Calculated properties

[r2SCAN] LiTm2AsS2 in P-3m1 (remark: 4f moments left out): magnetic moment per atom = 0.00 μB/atom